the reaction RuH2(PF3)2* → RuH(PF3)2* + H* on Ru(0001) by rev-vdW-DF2 (remark: this method missed its lab check; a ligand is bound by another atom than usual) => barrier height from the adsorbed reactant to the transition state 0.15 eV
surface reaction CH2CH_ads → C2H2_ads + H_ads on single-crystal Ni(111) by optB88-vdW//rev-vdW-DF2 (remark: the same calculation in rev-vdW-DF2 missed its lab check) => barrier height from the adsorbed reactant to the transition state 0.34 eV
dissociation of adsorbed TiCl2 into adsorbed TiCl and Cl on the N/Ti-terminated TiN(100) surface by optB88-vdW//rev-vdW-DF2 (remark: the same calculation in rev-vdW-DF2 missed its lab check; the saddle has no imaginary mode on a rigid slab) => barrier height from the adsorbed reactant to the transition state 1.61 eV
SiH2OC(CF3)(CHC(CF3)(O))_ad → hfac_ad + SiH2_ad at the copper (111) surface, hfac: hexafluoroacetylacetonate by rev-vdW-DF2 (remark: this method missed its lab check) => barrier height from the adsorbed reactant to the transition state 0.62 eV